DFT results

Within r2SCAN+rVV10, the etch step (*O)SiF3 + HCl(g) → *OH + SiClF3(g) (HCl breaking the last Si-O back bond; once the site has reacted with 1 HF) on a-SiO2 (4.1 F/nm²) (at the Si that starts bonded to F at 1.56, F at 1.57, F at 1.57 and O at 1.61 Å, whose 1.61 Å bond breaks, 1.45 nm² cell) (remark: this method missed its lab check on barriers; one patch of a glass that a learned potential made; one site of one small amorphous model; the surface is metastable, as it has a lower form) is found to have an intrinsic activation barrier (referenced to the adsorbed reactants) of 1.27 eV, a TS energy relative to isolated reactants of 1.08 eV and a backward barrier from the surface-bound products of 1.16 eV.